{"formula": "gas-phase reaction Mo(acac)3 + H2 → MoH(acac)2 + Hacac", "case": "acac: acetylacetonato", "xc": "r²SCAN-D4//PBE0-D3(BJ)", "remark": "not checked against measurements; the saddle lies below the separated products; oxidative addition wasn't searched", "single-step enthalpy of the transition state relative to separated reactants at 298 K [kJ mol⁻¹]": 130.3}